First-principles data

r2SCAN+rVV10 gives Ca:ZrO₂ in the antipolar Pbca phase, 6.25 cation% Ca, with compensating V_O on 3.12% of O sites (zero pressure, one Zr₃₀Ca₂O₆₂ SQS) a unit-cell volume per cation site of 34.01 Å^3. r2SCAN+rVV10 gives wz-Al₀.₆₇Sc₀.₃₃N with a cation-site B concentration of 2.08% (zero external stress, single Al₃₁Sc₁₆BN₄₈ SQS cell, concerted ferroelectric switching via layered hexagonal geometry) (remark: this method missed its lab check; real films switch at far lower fields) a theoretical intrinsic coercivity from the steepest slope of the polarization-reversal path, forward of 15.4 MV/cm and an intrinsic Ec from the steepest slope of the path (backward) of 13.9 MV/cm. HSE06 gives S on the Si site (SSi) in zincblende SiGe in No. 216 (alloy with ordered site occupancy, spin-only moment 1 μ_B at charge state +1, 0 μ_B at charge state 0) (remark: such values missed their lab check) a luminescence band width at 0 K for capture of an electron by the defect with charge +1 of 0.06 eV and a PL band width W(0 K) for hole capture by the 0 state of 0.06 eV. HSE06+rVV10 on r2SCAN+rVV10 geometries gives one Sn atom on free-standing pristine monolayer 1T-PtSe2 (remark: not checked against measurements) a barrier to cross the sheet from its most stable binding site of 2.35 eV. HSE06 (partly with r2SCAN force constants) + T-matrix and Boltzmann transport gives Cu on the Ga site (CuGa) in gallium arsenide (q = -2, defect density 1×10²⁰ cm⁻³, without phonon-carrier scattering) (remark: the same calculation in r2SCAN missed its lab check on dopants that give free carriers; the defect's scattering is probably a little low; the change in the bonds probably reaches beyond the atoms calculated) a mode-averaged phonon-defect scattering rate at ν = 0.5 THz of 0.012 ns⁻¹, a mode-averaged phonon-defect scattering rate at ν = 1 THz of 0.23 ns⁻¹, a mode-averaged phonon-defect scattering rate at ν = 1.5 THz of 2.0 ns⁻¹, a mode-averaged phonon-defect scattering rate at ν = 2 THz of 15 ns⁻¹, a mode-averaged phonon-defect scattering rate at ν = 3 THz of 30 ns⁻¹ and a mode-averaged phonon-defect scattering rate at ν = 4 THz of 1.6 ns⁻¹. binary-encounter-Bethe (BEB) theory on Hartree-Fock orbitals with an ωB97M-V threshold gives gaseous GaMe2(OH) (name: hydroxodimethylgallium) (remark: not checked against measurements) a σ_max (total electron-impact ionization) of 10.4 Å² and an electron kinetic energy at the ionisation cross-section peak (E_peak) of 80 eV. rev-vdW-DF2 predicts that the sublimation 1/2 Y2(C4H14NSi2)6(s) → YC12H42N3Si6(g) (C4H14NSi2 has SMILES C[SiH](C)[N-][SiH](C)C) (molecular solid, P1̄, 2 f.u. per primitive cell) (remark: this method missed its lab check on differences between like compounds; this functional's sublimation energies depend on the pseudopotentials) has a static energy of sublimation ΔE_sub, phonons and molecular vibrations excluded of 170.6 kJ mol⁻¹ and a solid-to-gas enthalpy change at 298 K of 163.2 kJ mol⁻¹. RPBE//rev-vdW-DF2 gives cyclo[CH₂CH₂CH₂CH₂CH₂](ads) on Ru(101̄5) (remark: the same calculation in rev-vdW-DF2 missed its lab check) a binding energy to the surface (negative if bound) of 0.24 eV and a formation energy ΔEf with respect to gaseous CH₄ and H₂ of 4.34 eV.